Compound & Case & Theory & Remark & Electronic energy of the triplet relative to the quintet [eV] \\
\hline
gaseous NiF3⁺ & quintet, cation of: nickel trifluoride & r2SCAN-D4//ωB97X-D3(BJ) & the triplet is spin-contaminated, so the true gap may differ much; a ground state's spin is unsure & 0.10 \\
gaseous FeCl(CO)3⁺ & quintet, cation of: tricarbonylchloroiron & ωB97M-V//ωB97X-D3(BJ) & - & 0.49 \\